With r²SCAN+rVV10, we obtain for atomic S adsorbed on fluorinated monoclinic HfO2(-111), with 18.3 F per nm² (0.76/nm² coverage) (remark: the surface is metastable, as it has a lower form; a bond of the surface opens) a shortest S_ads–Hf_surf bond distance of 2.59 Å and a shortest S_ads–O_surf bond distance of 1.72 Å.